First-principles data

zinc-blende AlP, Cl at the P position (Cl_P), 1 in every 27 substituted
functional: HSE06
theoretical gap between filled and empty levels: 0.239 eV

Mg4Pd2GaAl (P-6m2), Pt substituting for Pd (next to 3 Al and 8 Mg), 1 in 8
functional: HSE06
remark: doubtful
density of states within about 0.4 eV of the Fermi level: 0.232 states/eV per atom

IrPdV14 (Pm-3m)
functional: HISS
theoretical band gap: 0.0 eV

Cd3ZnS3Te (P1), Sb substituting for Cd (site 2 of 6), 1 in 12
functional: PBEsol
remark: doubtful
net spin moment of the cell: 0.167 μB
largest spin moment on one atom: 0.043 μB

SnLa6Sb (P4/mmm), neutral Sn vacancy (V_Sn), 32-atom simulation cell
functional: PBEsol
density of states within about 0.4 eV of the Fermi level: 1.207 states/eV per atom

NiBi2SrBaTe2O12 (R3)
functional: r2SCAN
mean electron mass: 1.64 m_e

Al2AuBaGe (I4mm), Sb at the Ge position (Sb_Ge), 1 in every 5 substituted
functional: TM
remark: doubtful: it includes the strain energy of another functional's geometry
substitution energy: 0.0 eV

ZrHf4Se10 (C2/m), atomically thin sheet, thickness 1 layer
functional: HSE06+D3
theoretical band gap: 1.3 eV

Al4NP3 (R3m), (11-20) slab, 5.5 Å slab
functional: BEEF-vdW
remark: doubtful: it includes the strain energy of another functional's geometry
surface energy: 0.8 J/m2

Nb3HfO8 (R-3m)
functional: PBEsol
lattice constant a: 3.584 Å
lattice constant c: 32.99 Å

Cd2BeSeTe2 (I-4m2), (100) slab, 4.2 Å slab
functional: HSE06
electron affinity: 3.2 eV

Ta3NbRu2 (Amm2)
functional: HSE06
theoretical band gap: 0.0 eV